Simulation summary

Formula; Symmetry; Case; Theory; Remark; Result
the reaction CH3CH2I* → C2H5* + I* on Rh(111) precovered with 2.5 Me-amd per nm²; -; 1.57 nm² cell, Me-amd: N,N'-dimethylacetamidinate; RPBE//rev-vdW-DF2; the clean surface's cell may differ in width; transition-state destabilization relative to the clean surface, both energies referenced to the gas (positive = less stable) 1.09 eV
LaF3(0001) facet; -; "ligand transfer F* + AlCl(CH3)2 → CH3* + AlFCl(CH3), which hands CH3 to a top La atom (originally bonded to 9 F; already with 1 CH3 in place of as many F), A = 1.33 nm² per surface cell"; r²SCAN+rVV10; -; "interatomic C-La distance in the activated complex (bond made by the reaction) 2.74 Å; interatomic Al-F distance in the activated complex (bond made by the reaction) 1.77 Å; r(Al-C) at the TS, bond broken 2.61 Å; lower-bound estimate of the imaginary harmonic frequency at the transition state 266 cm-1"
α-cristobalite SiO2(101) with 4.9 single silanols per nm²; -; band of the bend of OH bonded to Hf and Si (one mode per cell) at the reacting site after the step Hf-O-H* + Ti(OMe)4 → Hf-O-Ti(OMe)3* + MeOH (earlier: HfCl4 binds at O-H and loses Cl as HCl, then H2O replaces the grafted group's Cl with OH, releasing HCl (three times)), 1.6 nm² cell; PBEsol; "not checked against measurements; the product may have lower forms"; infrared band strength per cell for out-of-plane polarisation 20 km/mol
initially unpassivated 4H-SiC(11-20) with 22.4 nm⁻² adsorbed H; -; A = 1.07 nm² per surface cell; r²SCAN+rVV10; "a rebuilt layer, which a real surface needn't reach; this method missed its lab check on level shifts"; "valence-band maximum (VBM) of the upper half-slab on the absolute vacuum scale -5.67 eV; lowest unoccupied eigenvalue of the upper half of the slab, aligned to the vacuum level -2.27 eV"
an O vacancy near the interface of SiO2 on relaxed Si0.25Ge0.75(001); -; 0.1 Å into the Si0.25Ge0.75 from interface 1, total charge 0, reaction: Si-Si + H2 → Si-H + H-Si; HISS; "one path at one site in one model; may include a change elsewhere in the stack; not checked against measurements"; "E_TS − E(site⁰) − E(H2, gas) 2.47 eV; relative energy of the final state (zero: separated neutral site and H2 gas molecule) 0.12 eV"
substitutional titanium (Ti_Ga) near the interface in an amorphous Al2O3-on-InGa3Zn2O8 stack, both layers amorphous; -; d = 0.4 Å from interface 1 into a-InGa3Zn2O8, local coordination 4 × O; HSE06; "one site in one model; one charge is only metastable; the glass itself may hold the carrier; includes rebonding"; "vertical charge transition level above the VBM of amorphous InGa3Zn2O8 (charge 0 → +1) 2.15 eV; E_rel (q: 0 → +1, after the vertical transition) 1.50 eV; configuration coordinate displacement ΔQ for the +1/0 transition 4.4 amu^½ Å"
CoO bulk phase; Fm-3m; etch reaction CoO(s) + 2 H(Me2amd)(g) → Co(Me2amd)2(g) + H2O(g) (Me2amd = N,N'-dimethylacetamidinate); r²SCAN+rVV10; another spin state is close in energy; ΔE_rxn per atom removed (overall reaction) 1.37 eV
gas-phase formation of MoH2(O)2 and HCl from MoH(O)2Cl and H2 by protonolysis; -; -; collision-limit rate theory on PW6B95-D3(BJ)//ωB97X-D3(BJ); "the same calculation in ωB97M-V missed its lab check on rates; no saddle was found, and the real rate may be far lower"; "upper-bound log₁₀[k_∞(100 °C)/(cm³ molec⁻¹ s⁻¹)] -28.5; upper-bound log₁₀[k_∞(200 °C)/(cm³ molec⁻¹ s⁻¹)] -24.3; upper-bound log₁₀[k_∞(300 °C)/(cm³ molec⁻¹ s⁻¹)] -21.5; upper-bound log₁₀[k_∞(400 °C)/(cm³ molec⁻¹ s⁻¹)] -19.6"
gas-phase reaction of Ir(hfac)(CO)2 with SiH2Cl2 to give Ir(SiH2Cl)(hfac)Cl(CO)2; -; hfac: hexafluoroacetylacetonate; r²SCAN-D4//ωB97X-D3(BJ); the same calculation in ωB97M-V missed its lab check on transition metals' reaction enthalpies; enthalpy change of the reaction at 298 K -6.2 kJ mol⁻¹
In-Ga-Zn oxide (amorphous, 1:2:1 metal atomic ratio); -; "O atom (bonded to 3 Ga and 1 Zn; 3.58 Å from the defect) at interstitial H (charge +1; as a hydroxyl; nearest metals Ga at 2.3 Å, In at 2.6 Å, Ga at 2.8 Å, Ga at 2.8 Å and Ga at 2.9 Å)"; HSE06 on r²SCAN geometries; "such values missed their lab check; a learned potential made the glass"; ¹⁷O NMR quadrupolar coupling parameter C_Q 3.19 MHz
gaseous Ti(NMe2)3(OSiH3); -; name: tris(dimethylamido)(siloxo)titanium; binary-encounter-Bethe (BEB) theory on G0W0 levels//ωB97X-D3(BJ); not checked against measurements; "electron collisional ionisation rate coefficient in a Maxwellian plasma with kT_e = 2 eV 1.2e-15 m³/s; electron collisional ionisation rate coefficient in a Maxwellian plasma with kT_e = 3 eV 8.7e-15 m³/s; electron collisional ionisation rate coefficient in a Maxwellian plasma with kT_e = 5 eV 5.2e-14 m³/s; electron collisional ionisation rate coefficient in a Maxwellian plasma with kT_e = 10 eV 2.6e-13 m³/s"
C; Fd-3m, no. 227; nickel substitutional, 0 charge state, spin-1, near-C_3v symmetry; r²SCAN on HSE06 geometries; -; "N↑ − N↓ summed over all C atoms 1.22 electrons; N↑ − N↓ summed over all Ni atoms 0.78 electrons"
cubic Y2O3; Ia-3; Al on Y's site next to Ge on Y's site, in its lowest form at each charge; r²SCAN; not checked against measurements; "lowest diagonal component of the elastic dipole tensor in its principal axes, for charge state +1 and a Fermi level at the valence band edge (positive if it swells the crystal) -28.6 eV; middle of the three eigenvalues of the elastic dipole P, charge state q = +1, Fermi level pinned at the VBM, P > 0 for expansion -23.5 eV; largest eigenvalue of the defect force-dipole tensor at charge +1, with the Fermi level at the valence band edge (positive when the defect expands the lattice) -13.8 eV"
monoclinic HfO2; -; complex of a missing oxygen atom and silicon on the hafnium site, 3-coordinate O site, mean O–Hf bond length 2.08 Å, spin-only moments 0 μB (charge -2) and 1 μB (charge -3), charge -2 in a higher-lying local minimum; HSE06 + one-dimensional multiphonon theory; "it has rearranged away from the named sites; one charge is never the lowest (negative U); such values missed their lab check badly, and real capture can be far faster"; "electron capture cross section by direct multiphonon emission at 300 K for the defect in charge state -2 9.4e-21 cm²; electron capture cross section by direct multiphonon emission at 150 K for the defect in charge state -2 1.6e-23 cm²; electron capture cross section by direct multiphonon emission at 450 K for the defect in charge state -2 1.6e-19 cm²; direct multiphonon electron capture coefficient at 300 K for the defect in charge state -2 8.8e-14 cm³/s; E_σ for electron capture near 300 K, initial charge state q = -2 0.20 eV"
wurtzite GaN; P63mc; Mn on Ga's site next to a vacancy of Ga, in its lowest form at each charge; HSE06; "the spin is unsure; not checked against measurements"; "trace of the relaxation volume tensor for q = -1, E_F at the VBM 2.5 Å^3; relaxation volume in charge state -1 with the Fermi level at the conduction band minimum -3.6 Å^3; rate of change of the formation energy with equibiaxial tensile strain in (001), charge -1, Fermi level at the top of the valence band -109 meV/%; strain sensitivity of the defect formation energy under [100] uniaxial tensile stress, signed minimum over orientations (q = -1, Fermi level at VBM) -64 meV/%; max ∂E_form/∂ε for [100] uniaxial stress, tension positive, maximum taken over orientations, charge state q = -1, ε_F = VBM -24 meV/%"
Co atom inserted into amorphous Na2Si2O5; -; charge state +1, E_F at midgap, averaged over the lowest-energy site of each cell; r²SCAN+rVV10 on r²SCAN geometries; "not checked against measurements; a learned potential made the glass"; "formation energy in the Co-rich limit (bulk Co reference) 1.37 eV; solution energy relative to a free cobalt atom -3.52 eV"
Si–N bond-breaking reaction of Si(NH2)2(OH)-N(SiH3)2 (a cluster representing silicon nitride) with HF and H3PO4 in water; -; 3 extra explicit H2O, [preassociated etchant] = 1 M, associative mechanism; ωB97M-V/SMD//B3LYP-D4; "this method missed its lab check; the change with temperature is unreliable; probably overstates the barrier, as another protonated group would leave first; ωB97M-V's Si-N barriers are far below those from measured etch rates"; "Gibbs energy of activation at 80 °C taken as the largest increase from the reactants or any preceding minimum 45.1 kJ mol⁻¹; base-10 logarithm of the per-bond Eyring rate in s⁻¹ at 80 °C and a pre-associated etchant concentration of 1 mol L⁻¹ 6.2; Gibbs energy of activation at 160 °C taken as the largest increase from the reactants or any preceding minimum 47.2 kJ mol⁻¹; base-10 logarithm of the per-bond Eyring rate in s⁻¹ at 160 °C and a pre-associated etchant concentration of 1 mol L⁻¹ 7.3"
HfZrO4; Pc; F on O's site next to Y on Hf's site, an ordered alloy, in its lowest form at each charge; r²SCAN; not checked against measurements; "lowest diagonal component of the elastic dipole tensor in its principal axes, for charge state -2 and a Fermi level at the valence band edge (positive if it swells the crystal) 7.1 eV; middle of the three eigenvalues of the elastic dipole P, charge state q = -2, Fermi level pinned at the VBM, P > 0 for expansion 15.8 eV; largest eigenvalue of the defect force-dipole tensor at charge -2, with the Fermi level at the valence band edge (positive when the defect expands the lattice) 24.7 eV"
the reaction ZrF4* + H* → ZrF3* + HF* on Si-terminated ZrSi2(021) (axes c < a < b); -; -; RPBE//rev-vdW-DF2; "the path's real top is probably higher; only an estimate, as no saddle converged"; energy barrier measured from the isolated adsorbed reactants 1.60 eV
c-Si; -; complex of interstitial hydrogen and a selenium substitutional, charge 0, spin 1/2, about C3v symmetry, nucleus: Si with 4 Si at 2.36 Å, 5.86 Å from the atom with the most spin, mean of 6 alike; DD-PBE0 on HSE06 geometries; "the cell is far too small for this state; the isotropic part lacks core polarization"; "isotropic hyperfine constant a(²⁹Si) -15.1 MHz; anisotropic ²⁹Si hyperfine constant b (A∥ = a + 2b) -0.52 MHz"
MgZnSe2; P-4m2; W on Mg's site, an ordered alloy, with the pure elements as reservoirs; HSE06; "a hybrid suits this metal reservoir poorly; not checked against measurements"; "formation energy with the Fermi level at midgap 5.12 eV; thermodynamically stable charge state at E_F = E_VBM + E_g/2 1 e; formation energy E_f of the defect with charge +2 for a Fermi level at the top of the valence band 2.20 eV; formation energy E_f of the defect with charge +1 for a Fermi level at the top of the valence band 3.64 eV; formation energy E_f of the defect with charge 0 for a Fermi level at the top of the valence band 5.80 eV"
breaking of the Ti-O bond in a cluster model of TiO2, Ti(OH)3-OTi(OH)3, on reaction with F⁻ in the aqueous phase; -; 2 addl. explicit H2O, 1 M etchant, alt. path (not lowest found), ligand association at the metal first; ωB97M-V/SMD//B3LYP-D4; "this method missed its lab check; the metal has fewer neighbors than in many solids, so may react far more easily than its film; the metal may hold too few waters; ωB97M-V's barriers on metals are below measured ones; forms with a further bridge, which can be much lower, were left out"; Gibbs energy of activation at 25 °C taken as the largest increase from the reactants or any preceding minimum 52.6 kJ mol⁻¹
monoclinic Ga2O3; -; complex of zinc on the gallium site and sulfur on the oxygen site, charge -1, on the O site with 3 Ga at 1.84 to 1.94 Å and the Ga site with 4 O at 1.84 to 1.87 Å, atom: S with 1 Zn at 2.21 Å, 2 Ga at 2.25 Å and 4 O at 2.85 to 2.86 Å, part of the defect; HSE06 ΔSCF on r²SCAN geometries; such values missed their lab check, which had only other elements; S 2p XPS chemical shift vs. S on the O site (q = 0) -0.78 eV
aqueous cleavage of the Si-Si bond of SiH2-Si on an edge of a ten-atom silicon cage capped with H, as on a (100) face (a cluster model of silicon), by HF2⁻ with NH4⁺; -; 3 extra explicit H2O, [preassociated etchant] = 1 M, associative mechanism; LC-ωPBE-D3(BJ)/SMD//B3LYP-D4; "this method missed its lab check; rough, as its top isn't a saddle; B3LYP-D4 and ωB97M-V disagree, so the saddle may be misplaced"; "Gibbs energy of activation at 25 °C taken as the largest increase from the reactants or any preceding minimum 128.9 kJ mol⁻¹; base-10 logarithm of the per-bond Eyring rate in s⁻¹ at 25 °C and a pre-associated etchant concentration of 1 mol L⁻¹ -9.8"